Calculated properties

- ZnAg$_2$Ge (space group F-43m): PET-OMat-S (machine-learned potential) energy of formation 0.13 eV/atom
- CV$_2$ (space group P-3m1): LDA energy of formation -0.53 eV/atom; vs expt.: CV2 (phase not stated): formation enthalpy -147.4 kJ/mol
- In$_3$CuAg (space group P3m1): SevenNet-l3i5 (machine-learned potential) energy of formation 0.03 eV/atom
- ZrSiC$_2$ (space group P3m1): PET-MAD-S 1.6 (machine-learned potential) energy of formation -0.13 eV/atom
- LiScS$_2$ (space group P3m1): PBEsol energy of formation -1.80 eV/atom
- Ti$_3$ZrC$_4$ (space group Pm-3m): MS2 (remark: doubtful: it includes the strain energy of another functional's geometry) energy of formation -0.82 eV/atom
- Sn$_2$Ir$_3$S$_2$ (space group R-3m): PBEsol energy of formation -0.31 eV/atom
- TiZrMo$_2$N$_4$ (space group P4mm): PBE (remark: doubtful: it includes the strain energy of another functional's geometry) energy of formation -0.90 eV/atom